Computed values

formula  system  theory  remark  ΔEB(O 1s, initial state) with respect to the pristine-film O average [eV]  initial-state O 1s core-level binding energy shift relative to the same atom in the defect-free structure [eV]
low-density a-InGaZnO4 (ρ = 5.53 g/cm³)  O atom (bonded to 2 In, 1 Ga and 1 Zn; 3.56 Å from the defect) at interstitial H (charge +1; as a hydroxyl; nearest metals Ga at 2.4 Å, Ga at 2.5 Å, In at 2.7 Å, Ga at 2.8 Å and In at 3.5 Å)  r²SCAN  not checked against measurements; a learned potential made the glass; without the cell's charged background, about 0.2 eV higher per unit of positive charge; with the core hole its sign may differ  0.40  0.19